Computed values

compound; system; method; remark; ε(+1/0) − E_VBM, 4H-SiC [eV]
C dangling bond (backed by three C, a C on a Si site of the top layer) with N in place of the C near the interface of SiO2 on the polar faces of 4H-SiC (model 4); 1.1 Å into the 4H-SiC from interface 1, the Si face, (0001), of 4H-SiC against SiO2; HISS; "one site in one model; the same calculation in HSE06 missed its lab check"; 1.05